Calculated properties

HSE06 gives Li4Sr3P4 (space group Immm) a calculated band gap of 0.80 eV. HSE06 gives CaPaV2O8 (space group I-4m2) a calculated band gap of 1.28 eV. HSE06 predicts that Cs4Ag3F10 (space group I4/mmm) has a calculated band gap of 0.00 eV. HSE06 predicts that Eu2(C4O4)2(C2O4)·4H2O (space group P21/c) has a calculated band gap of 1.57 eV. HSE06 gives Y8SiTe4S3 (space group R-3m) a calculated band gap of 0.00 eV. r2SCAN+rVV10 predicts that Ag2CuBr3 (space group P3m1) has a calculated band gap of 0.66 eV. HSE06 gives Fr2NaAsF6 (space group Fm-3m) a calculated band gap of 5.96 eV. HSE06 predicts that Li2PbGeCl6 (space group R3) has a calculated band gap of 4.68 eV. HSE06 predicts that C10H10F2O4S2 (space group P-1) has a calculated band gap of 4.98 eV. r²SCAN predicts that CrFeP2 (space group Pmn21) has a calculated band gap of 0.00 eV. HSE06 predicts that PdGeTe (space group Pca21) has a calculated band gap of 0.00 eV. r2SCAN+rVV10 gives Rb2TaCl4F2 (space group C2/m) a calculated band gap of 1.41 eV. HSE06 predicts that USeF (space group P-6m2) has a calculated band gap of 0.00 eV. GW (G0W0@r2SCAN) gives niobium oxytriiodide (space group C2) a calculated band gap of 1.98 eV. GW (G0W0@r2SCAN) gives La2FeAlO6 (space group R-3) a calculated band gap of 3.36 eV. HSE06 predicts that Cr2NiB2 (space group Immm) has a calculated band gap of 0.76 eV. HSE06 predicts that Li7Nb12O24 (space group P-1) has a calculated band gap of 0.00 eV. HSE06 gives Sr2Ga2F10·H2O (space group Cmce) a calculated band gap of 8.14 eV. HSE06 predicts that C12H12F6N4Si (space group P-1) has a calculated band gap of 4.45 eV. r²SCAN predicts that CeCo2Al8 (space group Pbam) has a calculated band gap of 0.00 eV. HSE06 predicts that C13H17Cl2NO (space group P21) has a calculated band gap of 5.09 eV. GW (G0W0@r2SCAN) gives Cd3Zn2TeSe4 (space group Imm2) a calculated band gap of 1.54 eV. r2SCAN+U gives BaCrUO6 (space group C2) a calculated band gap of 0.81 eV. HSE06 gives HgNiF2 (space group Fdd2) a calculated band gap of 1.40 eV.